| formula | case | functional | remark | result |
|---|---|---|---|---|
| clean Ta(110) surface | surface Ta atom (bonded to 10 Ta, and to 2 C of the adsorbate; 0.1 Å above the adsorbate-free surface's top heavy atom; one of 2 alike) beside intact adsorbed pyridine, coverage 0.81 per nm² | r2SCAN ΔSCF on r2SCAN+rVV10 geometries | its lab check passed, but had no case like this | Ta 4f7/2 core-level binding energy (CLBE, Fermi-level reference, aligned to one measured peak) 22.08 eV; Ta 4f7/2 relative binding energy (substrate line set to zero) 0.51 eV; Ta 4f7/2 XPS shift due to initial-state effects, measured from the substrate's own peak 0.55 eV; final-state contribution to the Ta 4f7/2 core-level shift relative to the substrate peak -0.04 eV |
| adsorbate-free cubic-phase TaN(100) with structural distortion | surface Ta atom (bonded to 5 N, and to N of the adsorbate; 0.6 Å below the adsorbate-free surface's top heavy atom; one of 2 alike) beside intact adsorbed SiH2(NEt2)2, coverage 0.65 per nm² | r2SCAN ΔSCF on r2SCAN+rVV10 geometries | its lab check passed, but had no case like this; the thin slab distorts; the surface is metastable, as it has a lower form; the slab is probably too thin, so it may be 0.4 eV off; its calibration, in a metal, may not carry over | Ta 4f7/2 core-level binding energy (CLBE, Fermi-level reference, aligned to one measured peak) 23.83 eV |